Calculated properties

Crystal	Case	Method	Mn IAO atomic charge [e]	Intrinsic atomic orbital charge on the 1-hydroxyethane-1,1-diphosphonate ligand [e]	Average net charge per water ligand from IAO population analysis [e]	IAO partial charge of the most positively charged hydrogen atom [e]	Atomic spin population of manganese
[Mn(C2H5O7P2)(H2O)4]⁻ anion in water	octahedral, sextet, ligand bound by 2 phosphoryl O, protonated at alcohol O and phosphoryl O; ligand, in any protonation state: 1-hydroxyethane-1,1-diphosphonate	ωB97M-V/SMD//B3LYP-D4 with no outer waters	1.44	-2.55	0.03	0.431	4.79